formula; space group; method; bulk modulus [GPa]
MnBa₂O₃; Pnma; r2SCAN+U; 78